Simulation summary

With r²SCAN, we obtain for a Zn atom (bonded to 3 O and 1 H; to 4 O without the defect; 1.97 Å from the defect) at an O vacancy holding two H (charge +2; as one H on metal and a hydroxyl; the missing O was bonded to 2 In, 1 Ga and 1 Zn; nearest metals Ga at 1.9 Å, Zn at 2.1 Å, In at 2.3 Å, In at 2.5 Å and Zn at 3.3 Å) in a-InGaZnO4 (cooling rate 3 K/ps) (remark: such values missed their lab check; a learned potential made the glass) a QCC C_Q for Zn-67 of -38.1 MHz and a η_Q of 0.73.